{"formula": "cubic Cu₃AsS₄", "sg": "P4̄3m, no. 215", "case": "Ge atom occupying a S lattice site (Ge_S), 1 in 16", "xc": "r2SCAN meta-GGA", "lattice constant a [Å]": 5.286, "mean distance from the doped site to its 4 nearest neighbours [Å]": 2.461, "change in volume per atom [%]": 1.423}
{"formula": "trigonal FePb₂C₆N₆", "sg": "P3̄, no. 147", "case": "2D slab, 1 layer", "xc": "rVV10", "cleavage energy [J/m²]": 0.7}
{"formula": "hexagonal Ru₂Co", "sg": "P6̄m2, no. 187", "xc": "DFT (PBEsol)", "calculated band gap [eV]": 0.0}
{"formula": "tetragonal CrNbCN", "sg": "P4/mmm, no. 123", "case": "H atom occupying a N lattice site (H_N), 1 in 8", "xc": "r2SCAN meta-GGA", "lattice constant a [Å]": 3.114, "lattice constant c [Å]": 4.239, "mean distance from the doped site to its 6 nearest neighbours [Å]": 2.240, "change in volume per atom [%]": -0.012}
{"formula": "monoclinic ordered Sn₀.₅Ge₀.₄Si₀.₁", "sg": "Cm, no. 8", "case": "neutral Si-on-Sn antisite defect (Si_Sn) (site 4 of 5), 30-atom cell", "xc": "r2SCAN meta-GGA", "density of states within about 0.4 eV of the Fermi level [states/eV per atom]": 0.060}
{"formula": "hexagonal VB₂", "case": "Ru atom occupying a vanadium lattice site (Ru_V), 1 in 8", "xc": "DFT-LDA", "remark": "doubtful: it includes the strain energy of another functional's geometry", "substitution energy [eV]": 3.1}
{"formula": "monoclinic Cu₂HfSe₃", "sg": "P2₁/m, no. 11", "xc": "r2SCAN meta-GGA", "formation energy [eV per atom]": -0.8}
{"formula": "monoclinic Au₆Ag₂In", "sg": "C2/m, no. 12", "case": "(001) surface, 8.2 Å film", "xc": "DFT (PBEsol)", "density of states within about 0.2 eV of the Fermi level [states/eV per atom]": 0.331}